InAu2Sc3 (P4/mmm, No. 123) | r2SCAN meta-GGA | interband ε2 (0.5 eV) 52 | interband ε2 (0.75 eV) 27 | interband ε2 (1 eV) 20 | interband ε2 (1.25 eV) 18 | interband ε2 (1.5 eV) 16 | interband ε2 (2 eV) 13
OsNaKBr6 (P-31c, No. 163) | r2SCAN+rVV10 | sizes of spin moments (with spin-orbit coupling, Os) 1.15 μB
ZnCu3Ca2As4 (P-4m2, No. 115) | r2SCAN meta-GGA | formation energy -0.6 eV per atom
Ga2MgLiBr5 (Cmc21, No. 36) | HSE06 hybrid DFT | calculated band gap 2.9 eV